## m-ZrO2 (111) slab in vacuum (P21/c, 5 cation layers), at -3% biaxial strain, bare
r2SCAN+rVV10 results
remark: not checked against measurements; the k-mesh can miss a band edge
ionization energy averaged over both surfaces: 7.33 eV
Eea averaged over the two sides: 3.01 eV
calculated band gap (counting any surface states): 4.32 eV

## m-Hf0.5Zr0.5O2 (100) slab in vacuum (P21/c, 6 cation layers), Hf and Zr in alternate planes, at -3% biaxial strain, bare
r2SCAN+rVV10 results
remark: the same calculation in HSE06 missed its lab check; the k-mesh can miss a band edge
IE from the bulk valence band edge (two-face mean): 7.74 eV

## isolated slab of 6 cation layers cut parallel to the (001) plane of β-Ga2O3 (space group C2/m), indexed on a 12.2 × 3.0 × 5.8 Å cell, 2×1 cell, with 2 × (O replaced by NH) on each face per 37 Å² cell
r2SCAN+rVV10 results
remark: the same calculation in HSE06 missed its lab check; sensitive to the arrangement of H; the k-mesh can miss a band edge
IE from the bulk valence band edge (two-face mean): 7.36 eV

## T-phase (P42/nmc) HfO2 (100) film with 8 layers of metal ions and vacuum on both sides, indexed on a 3.6 × 3.6 × 5.2 Å cell, with 1 HCl taken up on each face per 37 Å² cell
r2SCAN+rVV10 results
remark: the same calculation in HSE06 missed its lab check; sensitive to the arrangement of H; the k-mesh can miss a band edge
IE from the bulk valence band edge (two-face mean): 8.15 eV

## isolated MgO(110) slab of 16 cation planes built from the B1 (Fm-3m) phase, bare
one-shot HSE06 on r2SCAN+rVV10 orbitals and geometries results
remark: not checked against measurements; the k-mesh can miss a band edge
ionization energy averaged over both surfaces: 5.70 eV
Eea averaged over the two sides: 2.10 eV
calculated band gap (counting any surface states): 3.60 eV

## free-standing rutile (P42/mnm) TiO2(001) slab with 10 cation layers, at +2% biaxial strain, bare
r2SCAN+rVV10 results
remark: not checked against measurements; the k-mesh can miss a band edge
IE (higher-E_vac face): 6.27 eV
ionization energy of the surface with the lower vacuum level: 6.22 eV
electron affinity (EA) at the higher-vacuum-level face: 3.65 eV
electron affinity (E_vac − EC), lower-E_vac surface: 3.61 eV
calculated band gap (counting any surface states): 2.62 eV